DFT results

crystal; symmetry; case; theory; formation enthalpy [eV/atom]; experiment
Sr4Co2Fe2O11; P2/m; -; r2SCAN+U; -2.16; -
rhombohedral Al5C3N; R-3m; -; r2SCAN meta-GGA; -0.46; -
orthorhombic K2SiAs2; Ibam; -; DFT (PBE); -0.47; -
UTaO5; Pma2; -; r2SCAN meta-GGA; -3.31; -
rhombohedral TiScC2; R-3m; -; r2SCAN meta-GGA; -0.63; -
tetragonal SnTl4S4; P-421c; -; r2SCAN meta-GGA; -0.49; -
triclinic ReAuPb2O6; P-1; -; r2SCAN meta-GGA; -1.34; -
orthorhombic TaKS3; Cmc21; -; r2SCAN meta-GGA; -1.31; -
tetragonal Cu2TlS2; I4/mmm; no spin; r2SCAN meta-GGA; -0.35; -
Li6IrO6; R-3; -; r2SCAN meta-GGA; -1.77; -
AuVO4; C2/c; -; DFT (PBE); -1.39; -
Ca7Mg6; P6/mmm; -; r2SCAN meta-GGA; -0.03; -
rhombohedral Ag3LiF6; R-3; -; r2SCAN meta-GGA; -1.59; -
rhombohedral ordered K0.5Na0.5NbO3; R3; -; r2SCANh; -2.73; -
tetragonal Cu2TlTe2; I4/mmm; -; r2SCAN+rVV10; -0.18; formation enthalpy = -94.3 kJ/mol (298 K, EMF)
rhombohedral AlCoLiF6; R3; -; r2SCAN+U; -3.20; -
Li4UZrN4; P2/m; -; r2SCAN meta-GGA; -1.20; -
hexagonal PtLa2P2; P63/mmc; -; r2SCAN meta-GGA; -1.65; -
CoNS; Pca21; -; r2SCAN meta-GGA; -0.16; -
hexagonal CaPoO3; P63; -; r2SCAN meta-GGA; -1.90; -
tetragonal AuPd2CaGe; P4/nmm; -; r2SCAN meta-GGA; -0.66; -
Rb2SnF6; P-3m1; -; r2SCAN meta-GGA; -3.00; -
tetragonal Mn4KSb3; P4/mmm; -; r2SCAN+rVV10; -0.31; -
orthorhombic BeBiCl5; Pnma; -; r2SCAN+rVV10; -1.36; -